Computed values

Compound & System & Method & Remark & ¹⁷O quadrupole coupling C_Q (eQV_zz/h) [MHz] \\
\hline
InGaZnO₄ quenched into the amorphous state at 270 K ps⁻¹ & O atom (bonded to 4 Zn at 1.95 to 2.02 Å), pristine structure from quench run 3 & HSE06 on r2SCAN geometries & such values missed their lab check; a learned potential made the glass & 2.33 \\